crystal  symmetry  method  G-modulus [GPa]  modulus of elasticity in tension [GPa]
orthorhombic MgZnNBr  Pna21  r²SCAN  21  55
cubic RhPS  P213  r²SCAN+rVV10  118  290
LiLaCu2O4  I4/mmm  r²SCAN+U  66  171
trigonal La2YPo3  P-3m1  r²SCAN  18  49